Simulation summary

optB88-vdW gives YCuSnSe₂S (Cc, no. 9) (remark: doubtful: it includes the strain energy of another functional's geometry) an YCuSnS₃–YCuSnSe₃ mixing energy (Ama2 endmembers as reference) of 2.682 meV atom⁻¹.